DFT results

AgCu5 [Cmmm] by DFT-PBEsol -> Θ_D (elastic) 331.1 K